Simulation summary

## B2 ruthenium monosilicide, dilute silicon-site boron
DFT-r2SCAN results
remark: with a chemical potential of -1.3 eV for the replaced atom
enthalpy of dissolution of the solute from its elemental form: 0.28 eV

## FePdTeO6 (space group P42nm)
DFT-r2SCAN results
energy above the convex hull: 19 meV/atom
cohesive energy: 4.16 eV per atom
density: 6.39 g/cm^3
formation energy per atom including spin-orbit coupling: -1.036 eV per atom